{"compound": "PbZn3TeSSe2", "space_group": "Cm", "method": "DFT (PBEsol)", "bulk modulus K [GPa]": 46}